{"formula": "Pt5PdCo2", "sg": "I4/mmm", "case": "-1.2% uniaxial strain along [001]", "xc": "MACE-MPA-0 (machine-learned potential)", "uniaxial tensile stress (negative in compression) [GPa]": -2.080}
{"formula": "Ir2NbTi3", "sg": "Cmmm", "xc": "PBEsol", "volume [A^3/atom]": 15.0}